We ran OFR2 on LaO6PbSrTa [Cm] and found that its formation energy is -2.81 eV/atom.
When Ga5In2Sb7 [R3m] is calculated with r2SCAN, the formation energy is -0.21 eV/atom.
When InGa2Al3As6 [Pmm2] is calculated with r2SCAN, the formation energy is -0.52 eV/atom.
We ran OFR2 on Al5Ga [P-6m2] (remark: doubtful: it includes the strain energy of another functional's geometry) and found that its formation energy is 0.05 eV/atom.
We ran LDA on CdCu2SSnTe3 [Cm] (remark: doubtful: it includes the strain energy of another functional's geometry) and found that its formation energy is -0.21 eV/atom.
When MgMnO6Te [P312] is calculated with PBEsol (remark: not the ground state), the formation energy is -1.71 eV/atom.
When Pb6HgSTe6 [R3m] is calculated with optB86b-vdW (remark: doubtful: it includes the strain energy of another functional's geometry), the formation energy is -0.36 eV/atom.
When Na2LaYSe4 [P2/m] is calculated with PBEsol, the formation energy is -1.71 eV/atom.